DFT results

r2SCAN gives BaCuF₅ in Immm a highest polar LO phonon frequency of 678 cm⁻¹.

r2SCAN+U and HSE06 gives Cr4OF11 in P2 a highest polar LO phonon frequency of 705 cm⁻¹.